First-principles data

Calculations on a sheet of MnZnCl₄ with PBE+U yield a maximum local spin moment of 4.620 μB.
With AM05, we obtain for the Pb_Ga defect in CuAu-type InGaAs₂ (1-in-8 replacement) (remark: doubtful: it includes the strain energy of another functional's geometry) an energy of substitution of 1.33 eV.
With DFT (PBE), we obtain for PdAuSn₂(101̄0) surface in P3̄m1 (t_film = 14.7 Å) a surface energy per unit area of 0.67 J m-2.
Calculations on a neutral Ta vacancy in TaWSSe3 in P3m1 (24-atom cell, from the pure elements) with PBE+D3(BJ) yield an energy of formation of 4.51 eV.
Calculations on Pd₄Se₃S₅ in R3 with PET-OMat-S (machine-learned potential) yield an E_form of -0.23 eV per atom.
With r2SCAN meta-GGA, we obtain for SrPd₂Ge₂(1 0 0) surface in I4/mmm (t_film = 4.4 Å) a mean NN distance of 2.582 Å, a separation of the film's two opposite outermost atomic planes of 2.513 Å and a minimum atomic pair distance r_min of 2.477 Å.
Calculations on F substituting for N in TaN in P-3m1 (under -1.5% of biaxial strain in the (0001) plane, 1 in 18) with SevenNet-l3i5 (machine-learned potential) yield an energy of substitution of 0.93 eV.
With DFT (PBEsol), we obtain for the Zn_Al defect (next to 8 Al, 2 Nb and 2 Ta) in TaNbAl₆ in C2/m (1-in-18 replacement) a lattice constant a of 9.359 Å, a b of 3.823 Å, a lattice parameter c of 7.645 Å, an average distance from the impurity site to the 12 nearest atoms of 2.805 Å and a change in average atomic volume of -0.096 %.